Calculations on monoclinic BiGdSO₂ in No. 8 with LC-ωPBE yield a magnetic moment of 1.40 Bohr magnetons per atom.
Calculations on a substitutional W impurity at the Ti site (W_Ti) (site 3 of 3) in monoclinic Ti₅MgN₆ in No. 12 (1 in 15) with PET-OMAD-S (machine-learned potential) yield a substitution energy of 3.24 eV.